Computed values

Formula; Space group; System; Method; Valence band maximum below the vacuum level [eV]
AlBN2; R3m; (11-20) surface, 7.2 Å film; PBE; 4.83